Simulation summary

| crystal | space group | theory | remark | result |
|---|---|---|---|---|
| Al4PAs3 | Amm2 | r²SCAN | - | electron effective mass 0.31 m_e |
| BiCd4Na2K2As3 | I4mm | LDA | doubtful: it includes the strain energy of another functional's geometry | energy of mixing from KNaCd2Bi2 and KNaCd2As2 in the P4mm structure 17.96 meV/atom |